Calculated properties

LC-ωPBE-D3(BJ)/SMD//B3LYP-D4 gives Ge-Si bond oxidation in SiGe (modeled as a Ge(GeH3)(SiH3)(OH)-SiH3 cluster) by peracetic acid (PAA) in aqueous solution (stepwise oxidation mechanism, 3 additional explicit waters, etchant concentration 1 mol/L) (remark: this method missed its lab check) a free energy of the intermediate before bond cleavage with respect to the isolated reactants at 25 °C of 63.3 kJ/mol and a Gibbs energy of the second transition state relative to the separated reactants (Ge-O forms, Ge-Si breaks and O-O breaks, 25 °C) of 89.3 kJ/mol. ωB97M-V/SMD//B3LYP-D4 predicts that the aqueous cleavage of the Ge-O bond of GeH2(SiH3)-OH (a cluster model of SiGe) by HF (3 further explicit waters, etchant at 1 mol/L, associative path) (remark: this method missed its lab check) has a ΔG of the adduct intermediate with respect to the separate reactants at 25 °C of 7.6 kJ/mol and a ΔG(separated reactants → product complex) at 25 °C of 9.1 kJ/mol.